Simulation summary

Compound; Space group; Theory; Result
Co5MgLa2B2; P4/mbm; r²SCAN; site moments (La) -0.04 μB
NpCl4F; I4/m; r²SCAN+rVV10; net magnetic moment 0.00 μB per atom